At the PBEsol ΔSCF on r2SCAN geometries level, a Hf(Ga) center in wurtzite gallium nitride (P6_3mc) (charge +1, atom: Ga with 4 N at 1.94 to 1.97 Å, 3.3 Å from the defect) (remark: such values missed their lab check, which had only other elements) shows a ΔBE(Ga 2p) vs. defect-free bulk of 0.45 eV.
According to LAK ΔSCF on r2SCAN geometries, a Ga atom (with a share of the trapped electrons; neighbours O at 1.84, 1.86 and 2.02 Å; nearest metal In at 2.64 Å; 1.48 Å from the defect) at an O vacancy (charge 0; the missing O was bonded to 1 In, 1 Ga and 2 Zn; nearest metals Ga at 1.5 Å, In at 1.9 Å, Zn at 2.4 Å, Zn at 2.5 Å and Zn at 3.6 Å) in InGaZnO4 (amorphous, low density, 5.24 g/cm³) (remark: not checked against measurements; a learned potential made the glass) has a Ga 2p core-level shift (CLS) from the mean Ga binding energy in the pristine film of 0.14 eV.
According to HSE06 ΔSCF on r2SCAN geometries, a Ga atom (neighbours O at 1.80, 1.81, 1.86 and 1.93 Å; nearest metal Ga at 2.98 Å) in a-InGaZnO (In:Ga:Zn = 1:4:1) (defect-free, quenched sample 2) (remark: not checked against measurements; a learned potential made the glass) has a Ga 2p core-level shift (CLS) from the mean Ga binding energy in the pristine film of 0.02 eV.
At the HSE06 ΔSCF on r2SCAN geometries level, a Ga atom (neighbours O at 1.82, 1.85, 1.86 and 1.90 Å; nearest metal In at 3.00 Å) in amorphous In-Ga oxide (In:Ga = 1:1) (defect-free, quenched sample 4) (remark: not checked against measurements; a learned potential made the glass) shows a Ga 2p core-level shift (CLS) from the mean Ga binding energy in the pristine film of 0.30 eV.
According to r2SCAN ΔSCF, a Ga atom (neighbours O at 1.93, 1.94, 2.00 and 2.05 Å; H at 1.65 Å; nearest metal Ga at 2.96 Å; 1.65 Å from the defect) at an O vacancy holding one H (charge +1; as H on metal; the missing O was bonded to 3 Ga; nearest metals Ga at 1.7 Å, Ga at 1.8 Å, Ga at 2.4 Å, Ga at 3.0 Å and Ga at 3.1 Å) in Ga2O3 in the amorphous phase (remark: not checked against measurements; a learned potential made the glass; includes a lasting rearrangement of the glass; without the cell's charged background, about 0.2 eV higher per unit of positive charge) has a Ga 2p core-level shift (CLS) from the mean Ga binding energy in the pristine film of 0.23 eV.
At the r2SCAN ΔSCF on HSE06 geometries level, a Ga atom (bonded to 1 H at 1.52 Å and 3 N at 1.97 to 1.99 Å; 0.7 Å into the GaN from the interface) in a stack of GaN(1-100) with an overlayer of SiO2 (remark: atoms' shifts narrowly missed their lab check; one small model of the interface) shows a Ga 2p chemical shift from the average binding energy in the bulk-like region of the GaN of -0.36 eV.
At the r2SCAN ΔSCF level, a Ga atom (neighbours O at 1.94, 1.95, 1.95 and 1.98 Å; H at 1.66 Å; nearest metal In at 2.96 Å; 1.66 Å from the defect) at an O vacancy holding two H (charge 0; as two H on metals; the missing O was bonded to 2 In and 2 Ga; nearest metals Ga at 2.1 Å, In at 2.1 Å, Ga at 2.2 Å, In at 2.5 Å and Ga at 3.3 Å) in amorphous In-Ga oxide (In:Ga = 3:1) (remark: not checked against measurements; a learned potential made the glass) shows a Ga 2p core-level shift (CLS) from the mean Ga binding energy in the pristine film of -0.17 eV.
According to r2SCAN ΔSCF, Ga on Si's site next to interstitial H in α-quartz SiO2 (P3221) (charge 0, atom: Ga with 4 O at 1.77 to 1.99 Å, part of the defect) (remark: such values missed their lab check, which had only other elements) has a Ga 2p BE shift referenced to the gallium-on-silicon defect with charge -1 of 1.75 eV, an initial-state component of the Ga 2p XPS chemical shift, referenced to gallium substituting for silicon in the -1 charge state of 1.75 eV and a Ga 2p XPS shift due to final-state effects (referenced to gallium substituting for silicon in the -1 charge state) of 0.00 eV.
According to r2SCAN ΔSCF, a Ga atom (with a share of the trapped electrons; neighbours O at 1.90, 1.99, 2.00 and 2.20 Å; nearest metal Zn at 2.45 Å; 2.6 Å from the defect) at interstitial H (charge -1; as a hydroxyl; nearest metals Ga at 2.5 Å, Ga at 2.6 Å, Ga at 2.6 Å, Ga at 2.6 Å and In at 2.6 Å) in a-InGaZnO (In:Ga:Zn = 1:2:1) (remark: not checked against measurements; a learned potential made the glass; metals trap two of the electrons, and in HSE06 such forms are almost never as stable as charge +1; without the cell's charged background, about 0.2 eV higher per unit of positive charge) has a Ga 2p core-level shift (CLS) from the mean Ga binding energy in the pristine film of -0.85 eV.
At the r2SCAN ΔSCF level, a vacancy of As next to interstitial H in CuAu-I ordered InGaAs2 (P-4m2) (In and Ga in alternate (001) planes (the real alloy is mostly random), charge 0, atom: Ga with 1 H at 1.57 Å and 3 As at 2.46 Å, 1.6 Å from the defect) (remark: such values missed their lab check, which had only other elements; one k-point can split like atoms by about 0.3 eV) shows a ΔBE(Ga 2p) vs. defect-free bulk of -0.38 eV, an initial-state Ga 2p binding-energy shift with respect to the pristine crystal of -0.40 eV and a final-state contribution to the Ga 2p core-level shift relative to the perfect crystal of 0.02 eV.
At the r2SCAN ΔSCF level, a Ga atom (with a share of the trapped electrons; neighbours O at 1.83, 1.88 and 1.89 Å; nearest metal In at 2.57 Å; 2.67 Å from the defect) at an O vacancy holding one H (charge -1; as H on metal; the missing O was bonded to 2 Ga and 1 Zn; nearest metals Zn at 1.9 Å, Ga at 2.0 Å, Ga at 2.7 Å, Ga at 3.2 Å and In at 3.4 Å) in a-InGaZnO (In:Ga:Zn = 1:3:2) (remark: not checked against measurements; a learned potential made the glass; metals trap two of the electrons, and in HSE06 such forms are almost never as stable as charge +1; without the cell's charged background, about 0.2 eV higher per unit of positive charge) shows a Ga 2p core-level shift (CLS) from the mean Ga binding energy in the pristine film of -0.73 eV.
At the r2SCAN ΔSCF level, a Ga atom (with a share of the trapped electrons; neighbours O at 1.80, 1.81 and 1.83 Å; nearest metal Zn at 3.08 Å; 2.48 Å from the defect) at an O vacancy (charge 0; the missing O was bonded to 1 Ga and 3 Zn; nearest metals Zn at 1.4 Å, Zn at 1.6 Å, Zn at 2.0 Å, Ga at 2.5 Å and Zn at 2.9 Å) in a-InGaZnO (In:Ga:Zn = 1:3:6) (remark: not checked against measurements; a learned potential made the glass) shows a Ga 2p core-level shift (CLS) from the mean Ga binding energy in the pristine film of 0.69 eV.
At the LAK ΔSCF on r2SCAN geometries level, a Ga atom (neighbours O at 1.86, 1.89, 1.98 and 2.03 Å; H at 1.69 Å; nearest metal Ga at 2.96 Å; 1.69 Å from the defect) at an O vacancy holding one H (charge +1; as H on metal; the missing O was bonded to 1 In and 3 Ga; nearest metals Ga at 2.0 Å, In at 2.3 Å, Ga at 2.4 Å, Ga at 2.9 Å and In at 3.6 Å) in amorphous indium-gallium oxide (1:5 In:Ga) (remark: not checked against measurements; a learned potential made the glass; without the cell's charged background, about 0.2 eV higher per unit of positive charge) shows a Ga 2p core-level shift (CLS) from the mean Ga binding energy in the pristine film of -0.09 eV.